BaSeCl in Immm; r2SCAN; density ρ: 4.080 g/cc; mean nearest-neighbour distance: 2.892 Å; length of lattice vector a: 4.627 Å; b-axis length: 5.828 Å; lattice parameter c: 15.20 Å; average nearest-neighbor distance at the 4-coordinate Cl site: 3.150 Å
Mg2SnGe2O8 in C2/m, monoclinic; r2SCAN; density ρ: 5.154 g/cc; mean nearest-neighbour distance: 1.937 Å; length of lattice vector a: 10.42 Å; b-axis length: 5.760 Å; lattice parameter c: 5.061 Å; β (conventional cell): 110.9 °
GaVO4 (gallium vanadate) in Fd-3m, cubic; r2SCAN; density ρ: 4.455 g/cc; mean nearest-neighbour distance: 1.731 Å; length of lattice vector a: 8.196 Å; average nearest-neighbor distance at the 8-coordinate Ga site: 2.625 Å
Rb4K4SeS3 in Pm; HSE06; density ρ: 2.758 g/cc; mean nearest-neighbour distance: 3.243 Å; length of lattice vector a: 8.375 Å; b-axis length: 5.044 Å; lattice parameter c: 9.598 Å; β (conventional cell): 90.36 °